Computed values

α-cristobalite SiO₂(101) with 4.9 Q³ silanols/nm², W atom (in C10H24N3W; bonded to 3 N, and to O of the surface) of the adsorbed product of the step O-H* + W(NtBu)2(NMe2)2 → O-W(NtBu)2(NMe2)* + HNMe2, coverage 0.61 × 10¹⁴ cm⁻²
functional: r2SCAN ΔSCF on r2SCAN+rVV10 geometries
remark: not checked against measurements; the product may have lower forms; less sure for a transition metal in a compound
core-level W 4f7/2 binding-energy shift (relative to W bonded to 4 N in gaseous W(NtBu)2(NMe2)2): 0.90 eV
initial-state part of the W 4f7/2 shift (relative to W bonded to 4 N in gaseous W(NtBu)2(NMe2)2): 1.35 eV
final-state (screening) part of the W 4f7/2 shift (relative to W bonded to 4 N in gaseous W(NtBu)2(NMe2)2): -0.45 eV